First-principles data

Compound & Space group & Case & Functional & Remark & Result \\
\hline
cubic Zr$_2$Ga$_6$C & Fm$\bar{3}$m, cubic & - & r2SCAN+SOC & - & DOS within ~0.2 eV of E$_F$ 0.559 states/eV per atom \\
monoclinic Ni$_2$AgCuSn$_4$ & P2/m, monoclinic & - & WC & - & DOS within ~0.2 eV of E$_F$ 0.409 states/eV per atom \\
CoAl & R-3m & +1% biaxial strain in the (0001) plane & LDA (VWN) & - & DOS within ~0.2 eV of E$_F$ 0.961 states/eV per atom; ⟨v$_F$⟩ 3.373 10⁵ m/s; spin polarization near E$_F$ -11.58 %; maximum spin magnetic moment on a single atom 0.490 Bohr magnetons \\
orthorhombic CrWB$_2$ & Amm2, orthorhombic & +2.4% isotropic strain within the (100) plane & PBEsol & - & DOS within ~0.2 eV of E$_F$ 0.656 states/eV per atom; ⟨v$_F$⟩ 3.813 10⁵ m/s; avg. in-plane stress (+ = tension) 14.25 GPa \\
monoclinic ordered Ta$_{0.75}$Nb$_{0.25}$C & C2/m, monoclinic & uniaxial [010] strain of +1.6% & r²SCAN & - & DOS within ~0.2 eV of E$_F$ 0.329 states/eV per atom; E(ε) − E(0) 4.462 meV/atom; tension-positive uniaxial stress 8.091 GPa \\
δ-AuSn & P63/mmc & +1% uniaxial strain along [1-100] & PW91 & - & DOS within ~0.2 eV of E$_F$ 0.333 states/eV per atom; ⟨v$_F$⟩ 11.26 10⁵ m/s \\
CoAgAl2 & P4/mmm & +2% uniaxial strain along [001] & LDA & - & DOS within ~0.2 eV of E$_F$ 0.475 states/eV per atom; ⟨v$_F$⟩ 4.549 10⁵ m/s; spin polarization near E$_F$ 0.91 %; maximum spin magnetic moment on a single atom 0.314 Bohr magnetons \\
rhombohedral SrAg$_4$As$_2$ & R$\bar{3}$m, rhombohedral & - & SCAN & - & DOS within ~0.2 eV of E$_F$ 0.082 states/eV per atom \\
trigonal NbPb$_2$CGe$_2$ & P3m1, trigonal & - & PBEsol & - & DOS within ~0.2 eV of E$_F$ 0.494 states/eV per atom \\
ZrSnS2Se2 & Cm & -1.2% biaxial strain in the (100) plane & PBE+D3(BJ) & - & DOS within ~0.2 eV of E$_F$ 0.172 states/eV per atom; E(ε) − E(0) 2.552 meV/atom; avg. in-plane stress (+ = tension) -1.367 GPa \\
rhombohedral Mn$_2$S$_3$ (manganese(III) sulfide) & R$\bar{3}$c, rhombohedral & - & PBEsol & not the ground state; doubtful & DOS within ~0.2 eV of E$_F$ 0.415 states/eV per atom; spin polarization near E$_F$ -79.04 % \\
InSe & P63/mmc & - & r²SCAN & - & DOS within ~0.2 eV of E$_F$ 0.332 states/eV per atom \\
orthorhombic ordered In$_{0.75}$Ga$_{0.25}$S & Cmmm, orthorhombic & - & PBEsol & - & DOS within ~0.2 eV of E$_F$ 0.348 states/eV per atom \\
trigonal TaSi$_4$C$_5$ & P3m1, trigonal & - & PBE & - & DOS within ~0.2 eV of E$_F$ 0.223 states/eV per atom \\
monoclinic Ti$_2$TaVC$_4$ & C2/m, monoclinic & -1.5% isotropic strain within the (001) plane & PBE & - & DOS within ~0.2 eV of E$_F$ 0.352 states/eV per atom \\
trigonal WRu$_3$N$_4$ & P$\bar{3}$m1, trigonal & - & LDA & - & DOS within ~0.2 eV of E$_F$ 0.988 states/eV per atom \\
C15 LuNi$_2$ & - & - & PW91 & - & DOS within ~0.2 eV of E$_F$ 0.674 states/eV per atom \\
hexagonal Be$_5$Hf & P6/mmm, hexagonal & +1.5% shear deformation between [1$\bar{1}$00] and [0001] & LDA & - & DOS within ~0.2 eV of E$_F$ 0.226 states/eV per atom; E(ε) − E(0) 1.191 meV/atom; σ$_{shear}$ 2.623 GPa \\
YAl2 & Fd-3m & on the lattice of CaAl2 & r²SCAN & - & DOS within ~0.2 eV of E$_F$ 0.532 states/eV per atom \\
Ta2W3 & Fmmm & -1% uniaxial strain along [100] & PBEsol & - & DOS within ~0.2 eV of E$_F$ 0.545 states/eV per atom; E(ε) − E(0) 1.531 meV/atom; tension-positive uniaxial stress -3.359 GPa \\
MgIn2O4 & I4/mmm & - & PBE & doubtful & DOS within ~0.2 eV of E$_F$ 0.041 states/eV per atom \\
NbSSe & - & sheet & PBE & - & DOS within ~0.2 eV of E$_F$ 0.939 states/eV per atom; average in-plane Young's modulus Y$_{2D}$ 85.25 N/m \\
orthorhombic ordered Hf$_{0.25}$Ti$_{0.75}$ & Imm2, orthorhombic & - & r²SCAN & - & DOS within ~0.2 eV of E$_F$ 0.883 states/eV per atom; ⟨v$_F$⟩ 3.101 10⁵ m/s \\
monoclinic Ni$_2$Cu$_3$Al$_3$ & C2/m, monoclinic & - & LDA & - & DOS within ~0.2 eV of E$_F$ 0.324 states/eV per atom \\
rhombohedral Sn$_2$Si$_3$CGe$_4$ & R3m, rhombohedral & - & r²SCAN & - & DOS within ~0.2 eV of E$_F$ 0.099 states/eV per atom \\
cubic Zr$_4$C$_3$N & Pm$\bar{3}$m, cubic & - & r²SCAN & - & DOS within ~0.2 eV of E$_F$ 0.178 states/eV per atom \\
Ge4SnC3 & P3m1 & +0.5% biaxial strain in the (0001) plane & PBE & - & DOS within ~0.2 eV of E$_F$ 0.220 states/eV per atom; E(ε) − E(0) 0.485 meV/atom; avg. in-plane stress (+ = tension) 0.983 GPa \\
ScSr2VO6 & P4/mmm & at 6 GPa & WC & - & DOS within ~0.2 eV of E$_F$ 0.113 states/eV per atom \\
rock-salt scandium monosulfide & - & - & WC & - & DOS within ~0.2 eV of E$_F$ 0.507 states/eV per atom; ⟨v$_F$⟩ 7.542 10⁵ m/s \\
PtHgIn & P3m1 & -2.4% biaxial strain in the (0001) plane & PBEsol & - & DOS within ~0.2 eV of E$_F$ 0.397 states/eV per atom; avg. in-plane stress (+ = tension) -3.000 GPa \\
Zr2CrCN2 & P-3m1 & - & vdW-DF & - & DOS within ~0.2 eV of E$_F$ 0.269 states/eV per atom; spin polarization near E$_F$ -29.39 %; maximum spin magnetic moment on a single atom 2.362 Bohr magnetons \\
cubic Pt$_3$Au & Pm$\bar{3}$m, cubic & - & WC & - & DOS within ~0.2 eV of E$_F$ 1.038 states/eV per atom; ⟨v$_F$⟩ 4.069 10⁵ m/s \\